Q: What does r2SCAN give for Fe migration by the vacancy mechanism in W2C (P-31m) (on W's site, paired with a vacancy of W)?
A: The q$_{Bader}$(Fe) at the transition state is 0.53 e, the magnetic moment of Fe at the transition state is 2.55 Bohr magnetons, the relaxation volume ΔV$_{rel}$ at the transition state is -6.2 Å³, the nearest iron-carbon distance at the transition state is 2.02 Å and the nearest iron-tungsten distance at the transition state is 2.55 Å.

Task: estimate the r2SCAN result for an interstitial Fe atom (Fe$_{\mathrm{i}}$) in MoC (P$\bar{6}$m2).
Answer: Fe Bader charge -0.02 e, atomic magnetic moment of iron 0 Bohr magnetons, relaxation volume 14.1 Å³, minimum Fe-C distance 1.75 Å and minimum Fe-Mo distance 2.27 Å

Q: What does r2SCAN give for a Fe-on-Ru substitution (Fe$_{\mathrm{Ru}}$) in Ru$_{2}$Al$_{3}$ (I4/mmm)?
A: The Fe Bader charge is -0.76 e, the atomic magnetic moment of iron is 2.30 Bohr magnetons, the relaxation volume is 0.2 Å³, the minimum Fe-Al distance is 2.61 Å and the minimum Fe-Ru distance is 2.68 Å.

Q: What does r2SCAN give for Fe diffusion via vacancies in NbSi$_{2}$ (P6$_{2}$22) (on Nb's site, paired with a vacancy of Nb)?
A: The q$_{Bader}$(Fe) at the transition state is 0.18 e, the magnetic moment of Fe at the transition state is 2.07 Bohr magnetons, the relaxation volume ΔV$_{rel}$ at the transition state is -3.4 Å³, the nearest iron-silicon distance at the transition state is 2.42 Å and the nearest iron-niobium distance at the transition state is 3.12 Å.